Calculated properties

| compound | symmetry | system | experiment | method | formation energy per atom [eV atom⁻¹] |
|---|---|---|---|---|---|
| Hf₂Si₃Bi₂ | Pmm2 | - | - | r2SCAN+rVV10 | -0.32 |
| Ti₄B₂N | P3̄m1 | - | - | r2SCAN | -1.04 |
| hafnium selenide (HfSe) | P3̄m1 | NM calculation | - | r2SCAN+rVV10 | -0.82 |
| BeB₂O₄ | Pna2₁ | - | - | PBE0 | -2.59 |
| strontium yttrium oxide (SrY₂O₄) | Pnma | - | - | r2SCAN | -3.63 |
| CaTc(BO₃)₂ | R3̄ | - | - | r2SCAN | -2.54 |
| ScMo(BO₃)₂ | C2/c | - | - | BEEF-vdW | -2.47 |
| nickel hafnium sulfide (NiHfS₃) | R3̄ | - | - | r2SCAN+rVV10 | -1.22 |
| Ca₂SbN₃ | C2/m | - | - | r2SCAN | -0.66 |
| Mg-Ru compound MgRu | P1 | - | - | r2SCAN | -0.06 |
| tungsten tetraboride (WB₄) | Immm | - | - | r2SCAN | -0.12 |
| Fe2MnAl | P4/mmm | - | - | r2SCAN | -0.15 |
| tantalum tin arsenide (Ta₄SnAs₅) | P1 | - | - | r2SCAN+rVV10 | -0.53 |
| ruthenium dioxide (RuO₂) | Pa3̄ | - | RuO2 (P42/mnm): formation enthalpy = -72.8 kcal/mol (298 K) | r2SCAN | -1.12 |
| U-Nb compound UNb₃ | R3̄m | - | - | r2SCAN | 0.07 |
| LiMn8N12 | P-6m2 | - | - | r2SCAN | -0.06 |